Computed values

HSE predicts that Na2CsBO3 (Pmmn, #59) has an optical permittivity ε_opt of 2.66, a real part of the refractive index of 1.63, an optical anisotropy Δn of 0.034, a sub-bandgap reflectance of 0.058 and an electronic polarizability of 8.56 Å³ per formula unit.
r²SCAN+U and HSE06 predicts that Mn2BO3F (Pnma, #62) has an optical permittivity ε_opt of 3.03, an ε_ion of 7.42, a real part of the refractive index of 1.74, an optical anisotropy Δn of 0.057, a sub-bandgap reflectance of 0.073 and an electronic polarizability of 7.43 Å³ per formula unit.
r²SCAN gives Sr2Ti6O11N2 (Cm) an optical permittivity ε_opt of 5.48, an ε_ion of 28.5, a real part of the refractive index of 2.34, an optical anisotropy Δn of 0.152, a sub-bandgap reflectance of 0.161 and an electronic polarizability of 37.5 Å³ per formula unit.
r²SCAN predicts that KBS2 (potassium metathioborate) (R-3c, #167) has an optical permittivity ε_opt of 3.35, an ε_ion of 2.85, a real part of the refractive index of 1.83, an optical anisotropy Δn of 0.344, a sub-bandgap reflectance of 0.086 and an electronic polarizability of 10.4 Å³ per formula unit.
r²SCAN and HSE06 gives BaCuSi2O6 (Han purple) (I4/mmm, #139) (remark: has imaginary modes) an optical permittivity ε_opt of 2.85, an ε_ion of 6.03, a real part of the refractive index of 1.69, an optical anisotropy Δn of 0.086, a sub-bandgap reflectance of 0.066 and an electronic polarizability of 12.7 Å³ per formula unit.
HSE predicts that Ti3TeS8 (R-3m, #166) has an optical permittivity ε_opt of 12.1, a real part of the refractive index of 3.48, an optical anisotropy Δn of 1.746, a sub-bandgap reflectance of 0.307 and an electronic polarizability of 48.0 Å³ per formula unit.
PBEsol+U predicts that Mo3VSe8 (P-6m2, #187) has an optical permittivity ε_opt of 17.0, an ε_ion of 0.48, a real part of the refractive index of 4.12, an optical anisotropy Δn of 1.775, a sub-bandgap reflectance of 0.371 and an electronic polarizability of 49.2 Å³ per formula unit.
r²SCAN and r²SCAN+rVV10 gives ZnIn2S4 (indium zinc sulfide) (R3m, #160) an optical permittivity ε_opt of 6.87, an ε_ion of 5.09, a real part of the refractive index of 2.62, an optical anisotropy Δn of 0.120, a sub-bandgap reflectance of 0.200 and an electronic polarizability of 25.1 Å³ per formula unit. Experimentally, ZnIn2S4 (layered) has an electronic permittivity of 6 (in the basal plane, 300 K, infrared).
r²SCAN predicts that GeSi7 (P-43m, #215) has an optical permittivity ε_opt of 12.0, an ε_ion of 0.00, a real part of the refractive index of 3.47, an optical anisotropy Δn of 0.000, a sub-bandgap reflectance of 0.305 and an electronic polarizability of 30.7 Å³ per formula unit.
HSE gives LaAuC2O6 (C2/c, #15) an optical permittivity ε_opt of 3.01, a real part of the refractive index of 1.74, an optical anisotropy Δn of 0.145, a sub-bandgap reflectance of 0.072 and an electronic polarizability of 13.9 Å³ per formula unit.
r²SCAN+U and HSE06 gives Ni2Ge3O8 (C2/m, #12) an optical permittivity ε_opt of 3.77, an ε_ion of 5.94, a real part of the refractive index of 1.94, an optical anisotropy Δn of 0.080, a sub-bandgap reflectance of 0.103 and an electronic polarizability of 15.2 Å³ per formula unit.
HSE gives ScZnAg2F7 (Imm2, #44) an optical permittivity ε_opt of 2.43, a real part of the refractive index of 1.56, an optical anisotropy Δn of 0.018, a sub-bandgap reflectance of 0.048 and an electronic polarizability of 11.8 Å³ per formula unit.
HSE predicts that Ba5Ru2O9Br2 (P63/mmc) has an optical permittivity ε_opt of 3.71, a real part of the refractive index of 1.93, an optical anisotropy Δn of 0.062, a sub-bandgap reflectance of 0.100 and an electronic polarizability of 43.3 Å³ per formula unit.
r²SCAN predicts that Al3YO6 (C2/c, #15) has an optical permittivity ε_opt of 3.26, an ε_ion of 7.47, a real part of the refractive index of 1.81, an optical anisotropy Δn of 0.051, a sub-bandgap reflectance of 0.083 and an electronic polarizability of 10.9 Å³ per formula unit.
r²SCAN and r²SCAN+rVV10 predicts that Ca4Sb2S (I-42d, #122) has an optical permittivity ε_opt of 8.08, an ε_ion of 19.0, a real part of the refractive index of 2.84, an optical anisotropy Δn of 0.065, a sub-bandgap reflectance of 0.230 and an electronic polarizability of 32.7 Å³ per formula unit.
HSE predicts that BaBeF4 (Pnma) has an optical permittivity ε_opt of 2.15, a real part of the refractive index of 1.47, an optical anisotropy Δn of 0.014, a sub-bandgap reflectance of 0.036 and an electronic polarizability of 5.45 Å³ per formula unit. Experiment gives BaBeF4 (phase not stated) a refractive index of 1.461 (at 589 nm, greatest principal value).
r²SCAN and r²SCAN+rVV10 predicts that Ba2Sr2P2O (I4/mmm) has an optical permittivity ε_opt of 6.88, an ε_ion of 23.4, a real part of the refractive index of 2.62, an optical anisotropy Δn of 0.174, a sub-bandgap reflectance of 0.201 and an electronic polarizability of 31.1 Å³ per formula unit.
HSE gives TaMnSr4O8 (Cmmm, #65) an optical permittivity ε_opt of 3.91, a real part of the refractive index of 1.98, an optical anisotropy Δn of 0.054, a sub-bandgap reflectance of 0.108 and an electronic polarizability of 23.4 Å³ per formula unit.
r²SCAN and r²SCAN+rVV10 gives HfTeSe4 (C2/m) an optical permittivity ε_opt of 13.9, an ε_ion of 42.3, a real part of the refractive index of 3.73, an optical anisotropy Δn of 1.582, a sub-bandgap reflectance of 0.333 and an electronic polarizability of 31.1 Å³ per formula unit.
HSE gives VMn2SbO6 (P21/c, #14) an optical permittivity ε_opt of 4.48, a real part of the refractive index of 2.12, an optical anisotropy Δn of 0.047, a sub-bandgap reflectance of 0.128 and an electronic polarizability of 13.9 Å³ per formula unit.
HSE gives PdSrF6 (R-3, #148) an optical permittivity ε_opt of 2.43, a real part of the refractive index of 1.56, an optical anisotropy Δn of 0.021, a sub-bandgap reflectance of 0.048 and an electronic polarizability of 9.38 Å³ per formula unit.
HSE gives YOCl (yttrium oxychloride) (R-3m, #166) an optical permittivity ε_opt of 3.27, a real part of the refractive index of 1.81, an optical anisotropy Δn of 0.090, a sub-bandgap reflectance of 0.083 and an electronic polarizability of 5.92 Å³ per formula unit.
HSE predicts that SnAl2O4 (Ama2, #40) has an optical permittivity ε_opt of 3.37, a real part of the refractive index of 1.83, an optical anisotropy Δn of 0.089, a sub-bandgap reflectance of 0.087 and an electronic polarizability of 10.4 Å³ per formula unit.
HSE gives SnSbF5 (Cc, #9) an optical permittivity ε_opt of 2.96, a real part of the refractive index of 1.72, an optical anisotropy Δn of 0.117, a sub-bandgap reflectance of 0.070 and an electronic polarizability of 11.2 Å³ per formula unit.